Computed values

When a P-for-Te substitution (P_Te) (site 1 of 2) in In₄BiTe₃ (I4/mmm) (1 in 12) is calculated with r2SCAN, the substitution energy is 0.9 eV.